First-principles data

ScSbSeTe₂, nanosheet; PBE; ionization energy: 5.2 eV
β-Si₃N₄(0001), 5.8 Å thick film; PBEsol; ionization energy: 6.2 eV
BPC2 in P2221, (110) surface, 5.7 Å film; vdW-DF-cx; ionization energy: 4.8 eV
TeSeO6 in C2, sheet, 1 layer; LDA; ionization energy: 9.3 eV